{"compound": "SnGe₂SiSe₄S₄", "space_group": "P2", "method": "MS1", "energy of mixing from SnGe2SiSe8 and SnGe2SiS8 in the P2 structure [meV/atom]": 5.796}